crystal; symmetry; system; theory; remark; result
wurtzite aluminium nitride; P6_3mc; Pd replacing Al (Pd_Al), most favourable atomic arrangement for each defect charge; r2SCAN meta-GGA; not checked against measurements; "relaxation volume (charge 0) 7.2 Å³; slope of the formation energy with tensile biaxial strain in the (001) plane (charge 0) -127 meV/%; slope of the formation energy with tensile strain under uniaxial stress along [100] (charge 0) -45 meV/%"
InGaZnO4 in a low-density amorphous state at 5.24 g/cm³; -; "Ga atom (neighbours O at 1.83, 1.84 and 1.95 Å; H at 1.59 Å; nearest metal Ga at 3.04 Å; 1.59 Å from the defect) at an O vacancy holding two H (charge +2; as one H on metal and a hydroxyl; the missing O was bonded to 2 Ga and 1 Zn; nearest metals Ga at 1.8 Å, Zn at 2.0 Å, Ga at 2.7 Å, Zn at 3.1 Å and Zn at 3.6 Å)"; HSE06 ΔSCF on r²SCAN geometries; "not checked against measurements; a learned potential made the glass; without the cell's charged background, about 0.2 eV higher per unit of positive charge"; core-level Ga 2p binding-energy shift (relative to its element's mean in the defect-free film) 0.34 eV
gas-phase ion-pair formation e⁻ + Zn(SiMe3)2 → Zn(SiMe3)⁺ + SiMe3⁻ + e⁻; -; -; r²SCAN-D4//ωB97X-D3(BJ); not checked against measurements; thermochemical threshold energy at 0 K 7.88 eV
bare RuAl(110) surface; -; "surface Ru atom (bonded to 6 Al and 4 Ru, and to Cl of the adsorbate; 0.2 Å above the adsorbate-free surface's top heavy atom; one of 4 alike) beside intact adsorbed HfCl4, adsorbate coverage of 1.00 per nm²"; PBEsol ΔSCF on r²SCAN+rVV10 geometries; "its lab check passed, but had no case like this; its calibration, in a metal, may not carry over; at best metastable, as a reacted form is lower"; core-level Ru 3d5/2 binding energy (from the Fermi level, calibrated to one measured line) 278.88 eV
neutral Cr atom interacting with a neutral Fe atom in vacuum; -; lowest state identified, atoms colliding head-on, vs. initial relative kinetic energy; scalar-relativistic Hartree-Fock; not checked against measurements; distance of closest approach (at 3000 eV) 0.3501 Å
single Co atom on freestanding pristine monolayer GaS; -; -; rev-vdW-DF2 on r²SCAN+rVV10 geometries; "not checked against measurements; a trap on the path costs more to leave"; barrier to pass through the sheet from where it lands 0.34 eV
ionization of [MoO(O2)2(H2O)2] in water to its conjugate base [MoO(O2)2(OH)(H2O)]⁻ and H⁺; -; ligand, in any protonation state: peroxide; r²SCAN-D4/SMD//B3LYP-D4 with 12 explicit outer waters; "the same calculation in ωB97M-V/SMD missed its lab check; the method's mean absolute error on like measurements is 2.6 log units"; pKa at 25 °C 2.4
the gas-phase dissociative ionization e⁻ + GeHF2 → GeF2⁺ + H + 2 e⁻; -; -; PBE0-D3(BJ)//ωB97X-D3(BJ); not checked against measurements; thermochemical threshold energy at 0 K 12.46 eV
FeB-type NiY; -; r2SCAN-optimized geometry with lattice parameters b < c < a; PBEsol + Boltzmann transport with a constant mean free path; not checked against measurements; "transverse orbital magnetoresistance Δρ/ρ (averaged over three axes, with field times mean free path at 100 T nm) 1.1 %; transverse orbital magnetoresistance Δρ/ρ (averaged over three axes, with field times mean free path at 1000 T nm) 36 %; longitudinal orbital magnetoresistance Δρ/ρ (averaged over three axes, with field times mean free path at 100 T nm) 0.81 %; longitudinal orbital magnetoresistance Δρ/ρ (averaged over three axes, with field times mean free path at 1000 T nm) 20 %"
SiCl2N(CH3)2_ad → SiClN(CH3)2_ad + Cl_ad on PtSi (011) (Si-terminated, axes b < a < c); -; -; rev-vdW-DF2; this method missed its lab check; activation barrier from the adsorbed reactant 0.53 eV
lone tungsten (W) atom on free-standing pristine monolayer 1H-WSe2, lattice stretched 4% in both in-plane directions; -; -; rev-vdW-DF2 on r²SCAN+rVV10 geometries; the same calculation in r2SCAN+rVV10 missed its lab check; binding energy (at its deepest site, against the free atom, positive if bound) 5.39 eV
MoOCl2/MoSi2(110) (tetragonal phase, Mo/Si-terminated); -; -; detailed balance with unit sticking on r²SCAN+rVV10//rev-vdW-DF2; the same calculation in rev-vdW-DF2 missed its lab check on binding energies; "log10 of the desorption rate constant in s⁻¹ (200 °C) -28.4; log10 of the desorption rate constant in s⁻¹ (300 °C) -20.0; log10 of the desorption rate constant in s⁻¹ (400 °C) -14.2"